Calculated properties

* CCo₂ (Pbcn, orthorhombic), in the unit cell of Co₂N: DFT-LDA density of states within about 0.4 eV of the Fermi energy 1.071 states/eV per atom